First-principles data

crystal & symmetry & system & theory & result & measured \\
\hline
InGaAl2Se5S & Pm & - & DFT-PBEsol & theoretical band gap 0.7 eV & - \\
Rb2S & Pnma & (010) surface, 10.1 Å film & PET-OMat-S (machine-learned potential) & surface energy 0.2 J/m² & - \\
GeSiCSn & P3m1 & Sb substituting for Sn, 1 in 9 & PBE+D3(BJ) & density of states within about 0.4 eV of the Fermi level 0.123 states/eV per atom & - \\
S₈Si₃Sn & C2, monoclinic & - & DFT-PBE & energy of formation -0.6 eV per atom & - \\
Ge₃PdPt₅ & Amm2, orthorhombic & - & DFT-PBEsol & density of states within about 0.2 eV of the Fermi level 0.231 states/eV per atom; shear modulus (Hill average) 42.55 GPa; Young's modulus (Hill average) 119.6 GPa; Poisson's ratio (Hill average) 0.405; longitudinal speed of sound in a polycrystal 4.101 km/s; transverse speed of sound in a polycrystal 1.640 km/s & - \\
FeNi(101̄0) surface & R3̄m, rhombohedral & 4.3 Å thick layer & DFT (LDA) & work function 4.7 eV & - \\
α-LiAlO2 & R-3m & (11-20) surface, 4.2 Å film & DFT-PBE & electron affinity 2.8 eV & - \\
AsIn₃P₂ & I4̄m2, tetragonal & Oᵢ (q = 0) defect, supercell size: 30 atoms & HSE06@PBE & theoretical widest gap near the Fermi level 0.752 eV; theoretical gap between filled and empty levels 0.752 eV & - \\
trigonal Te(101̄1) surface & - & 5.3 Å thick layer & DFT-PBE & work function 4.3 eV & Te (A8, P3121): work function 4.76 eV (photoelectric) \\
defect chalcopyrite In₂Se₄Zn & - & Va_In (q = 0) defect (site 2 of 2), -1% biaxial strain in the (001) plane, 35-atom supercell & DFT-PBEsol & mean outward shift of the defect site's first shell of neighbours -0.685 Å; largest shift of a host atom 0.881 Å & - \\
Mo₃Nb₄TaW₂ & Amm2, orthorhombic & - & DFT-r2SCAN & density of states within about 0.4 eV of the Fermi level 0.669 states/eV per atom; energy of mixing from Nb2WMo2 and Nb2WTa2 in the Fmm2 structure -29.3 meV/atom & - \\
Pb3ZrSn2O9 & Amm2 & - & MACE-MPA-0 (machine-learned potential) & energy of formation -1.9 eV per atom & - \\